{"formula": "LiLuMg₁₈Se₁₆S₄", "sg": "P4/m, no. 83", "case": "(130)-oriented surface", "xc": "r²SCAN+rVV10", "surface energy [J/m^2]": 0.53}
{"formula": "La₆Al₁₄Sn₁₈Ge₂Sb₁₉", "sg": "P-3m1, no. 164", "xc": "Meep, on r²SCAN", "wire-grid PER at 365 nm [dB]": 49.3, "pass-axis transmittance of the wire grid at 365 nm [%]": 60}
{"formula": "LiFe₂AlRh₂O₈", "sg": "P4₃2₁2, no. 96", "xc": "r²SCAN+U", "density [g/cm3]": 5.56, "decomposition energy (negative if stable) [meV per atom]": 12}
{"formula": "K₂SnNb₃O₉", "sg": "P3m1, no. 156", "xc": "r2SCAN", "bulk modulus [GPa]": 165}
{"formula": "GaAlSi₂As₂", "sg": "P3m1, no. 156", "xc": "r²SCAN+rVV10", "magnetic moment [μB/atom]": 0.00}
{"formula": "Pt₅BeSi₂", "sg": "P4/nmm, no. 129", "case": "(102)-oriented surface", "xc": "r2SCAN", "work function φ [eV]": 5.03}
{"formula": "Mn5Si3-type Y₅Si₃", "xc": "r²SCAN+rVV10", "modulus of rigidity [GPa]": 58, "elastic modulus [GPa]": 139}
{"formula": "AuBe2", "sg": "Fd-3m", "case": "(100) surface", "xc": "r2SCAN", "work function φ [eV]": 4.96}
{"formula": "Cr₂O₅", "sg": "C2/c, no. 15", "xc": "r2SCAN", "largest site-resolved magnetic moment [μ_B]": 1.04, "saturation magnetic polarisation J_s [T]": 0.35, "energy by which FM order is favored over the best competing order [meV per magnetic atom]": 32}
{"formula": "KTeO₃", "sg": "I4, no. 79", "case": "(100)-oriented surface", "xc": "r2SCAN", "IP [eV]": 6.05}
{"formula": "ReFe₃Si₄", "sg": "P4/mmm, no. 123", "xc": "r2SCAN", "density [g/cm3]": 8.79, "cohesive energy of the solid [eV atom⁻¹]": 5.19, "total density of states (TDOS) at E_F [per eV per atom]": 0.325}
{"formula": "GaSnVO₅", "sg": "P-1, no. 2", "xc": "r²SCAN+U", "bulk modulus [GPa]": 121}